α-quartz SiO2 (space group P3221), Ge on Si's site next to a vacancy of O, charge -1, spin 1/2, about C1 symmetry, nucleus: O with 2 Si at 1.60 to 1.66 Å, 3.45 Å from the atom with the most spin by PBEsol on HSE06 geometries (remark: a lower, rearranged state exists) => a_iso(¹⁷O) -37.4 MHz, anisotropic ¹⁷O hyperfine coupling constant b (A∥ = a + 2b) -2.00 MHz, CQ(¹⁷O) -5.36 MHz, spin-up minus spin-down electron count in the atom's Voronoi cell 0.015 electrons
monoclinic hafnia (space group P21/c), Ru_i, charge +3, spin 1/2, about Ci symmetry, nucleus: O with 1 Ru at 1.98 Å and 3 Hf at 2.19 to 2.22 Å, 1.98 Å from the atom with the most spin, mean of 2 alike by DD-PBE0 on HSE06 geometries => a_iso(¹⁷O) -4.83 MHz, anisotropic ¹⁷O hyperfine coupling constant b (A∥ = a + 2b) -11.3 MHz, CQ(¹⁷O) -3.80 MHz, spin-up minus spin-down electron count in the atom's Voronoi cell 0.065 electrons